compound	system	theory	remark	result
shorted ZrO$_2$ FeCAP (Pca21 phase, (001) orientation) with WSi$_2$(110) on both sides	8 cation planes thick, tetragonal WSi2 strained to fit the film, abrupt single-domain model, polarization counted from cubic fluorite, at the interface that the polarization points toward	r²SCAN+rVV10	not checked against measurements; the electrode is strained by up to 7.2%; the film reconstructed here	areal density of contacts from the film's Zr to the electrode's W 10.0 per nm²; shortest length of contacts from the film's Zr to the electrode's W 2.87 Å; mean length of contacts from the film's Zr to the electrode's W 3.21 Å; areal density of contacts from the film's Zr to the electrode's Si 13.8 per nm²; shortest length of contacts from the film's Zr to the electrode's Si 2.92 Å; mean length of contacts from the film's Zr to the electrode's Si 3.07 Å
(001) slab of Hf$_{0.5}$Zr$_{0.5}$O$_2$ in the monoclinic P21/c phase between shorted W(110) capacitor plates	8 cation planes thick, ordered alloy, clamped to the polar phase's lattice, twofold axis a along the polar phase's long axis, bcc W strained to fit the film, abrupt single-domain model, at the narrower of its two interfaces	r²SCAN+rVV10	not checked against measurements; the film reconstructed here	areal density of contacts from the film's Zr to the electrode's W 13.9 per nm²; shortest length of contacts from the film's Zr to the electrode's W 2.98 Å; mean length of contacts from the film's Zr to the electrode's W 3.47 Å